Simulation summary

In the lab, ZrBaO3 (Pm-3m) shows a static permittivity of 43 (perovskite, 298 K). LDA predicts that cubic perovskite ZrBaO<sub>3</sub> has a static permittivity of 71.5.